ditantalum nitride (P-3m1), randomly distributed Cl_N substitutional defects, 6.1 defects per 100 lattice sites, i.e. 18% of the N sublattice by DFT-PBEsol (remark: many defects may have changed form on relaxing; not fully relaxed) => typical dNN(Cl–Cl) 2.74 Å, typical shortest Cl–N distance for each Cl atom 2.95 Å, typical shortest Cl–Ta distance for each Cl atom 2.41 Å, typical dNN(N–N) 3.06 Å, typical shortest N–Ta distance for each N atom 2.15 Å, typical dNN(Ta–Ta) 2.81 Å
hafnium mononitride (Fm-3m), randomly distributed Cl_N substitutional defects, 2.9 defects per 100 lattice sites, i.e. 6% of the N sublattice by DFT-PBEsol => typical dNN(Cl–Cl) 4.88 Å, typical shortest Cl–N distance for each Cl atom 3.13 Å, typical shortest Cl–Hf distance for each Cl atom 2.48 Å, typical dNN(N–N) 3.14 Å, typical shortest N–Hf distance for each N atom 2.24 Å, typical dNN(Hf–Hf) 3.05 Å
TiC (Fm-3m), randomly placed Cl atoms on C sites, 5.8 per 100 lattice sites, or 12% of the C sites by DFT-PBEsol => typical dNN(Cl–Cl) 2.99 Å, typical shortest Cl–C distance for each Cl atom 3.05 Å, typical shortest Cl–Ti distance for each Cl atom 2.28 Å, typical dNN(C–C) 3.05 Å, typical shortest C–Ti distance for each C atom 2.03 Å, typical dNN(Ti–Ti) 2.91 Å
ditungsten nitride (I41/amd), randomly distributed Cl_N substitutional defects, 3.1 defects per 100 lattice sites, i.e. 9% of the N sublattice by DFT-PBEsol (remark: a cell changed shape, which a film might not allow) => typical dNN(Cl–Cl) 4.94 Å, typical shortest Cl–N distance for each Cl atom 2.66 Å, typical shortest Cl–W distance for each Cl atom 2.26 Å, typical dNN(N–N) 2.79 Å, typical shortest N–W distance for each N atom 2.09 Å, typical dNN(W–W) 2.73 Å
titanium mononitride (Fm-3m), randomly distributed Cl_N substitutional defects, 12.0 defects per 100 lattice sites, i.e. 24% of the N sublattice by DFT-PBEsol => typical dNN(Cl–Cl) 2.92 Å, typical shortest Cl–N distance for each Cl atom 2.99 Å, typical shortest Cl–Ti distance for each Cl atom 2.35 Å, typical dNN(N–N) 2.98 Å, typical shortest N–Ti distance for each N atom 2.00 Å, typical dNN(Ti–Ti) 2.73 Å